rev-vdW-DF2 run on reaction Ir(CH2CHCH2)(CO)3* + O* → Ir(CO)3* + CH2CH(CH2)O* on the Ir(111) surface (remark: the saddle is only one stage's, and another may be higher; the barrier may be far too high, as the path may not begin at the reactant's lowest pose; DFT didn't follow the whole path) finished: d(Ir–C) at the transition state for the bond being cleaved = 2.47 angstrom, TS C···O distance (bond formation) = 2.18 angstrom, transition-state imaginary-mode wavenumber with immobile slab atoms, sign dropped = 424 cm⁻¹, transition-state net Bader charge of the adsorbate = -0.92 e, ZPE difference between transition state and initial state = -0.12 eV